Calculated properties

formula, system, theory, remark, "infrared intensity (per cell, field normal to the surface) [km/mol]"
α-cristobalite SiO2(101) surface with 4.9 single silanol groups per nm², "band of the bend of OH bonded to La and Si (one mode per cell) at the reacting site after the step La-O-H* + Hf(NMe2)4 → La-O-Hf(NMe2)3* + HNMe2 (earlier: LaCp3 binds at O-H and loses Cp as CpH, then H2O replaces the grafted group's Cp with OH, releasing CpH (twice)), slab model with a cell area of 1.6 nm²", PBEsol, "not checked against measurements; another conformer than in r2SCAN+rVV10; other bonds also changed, which the equation doesn't show; the product may have lower forms", 5.3
amorphous InGaZnO4 with 6.9 OH/nm², "band of the antisymmetric deformation of CH3 bonded to N (4 modes per cell) at the reacting site before the step O-H* + O-SiMe2(NMe2)* → (O)2SiMe2* + HNMe2 (earlier: SiMe2(NMe2)2 binds at O-H and loses NMe2 as HNMe2), slab model with a cell area of 1.2 nm²", r²SCAN+rVV10, "not checked against measurements; one small patch, and a learned potential made the glass", 4.9
bare Ru(0001), "band of the antisymmetric N-C stretch of CH3 bonded to N (mixed with the rock of CH3 bonded to N; one mode per cell) at the reacting site before the step NMe2* + H* → HNMe2 (earlier: HNMe2 dissociates at a bond to H), 1.0 nm² cell", PBEsol, not checked against measurements, 0.1
otherwise H-covered Si(110), "band of the Si-H stretch of SiH3 bonded to Si (one mode per cell) at the reacting site before the step SiH3* → SiH* + H2(g) (at two bonded surface atoms (Si-SiH3 and Si-H)), 1.3 nm² cell", r²SCAN+rVV10, not checked against measurements, 0.2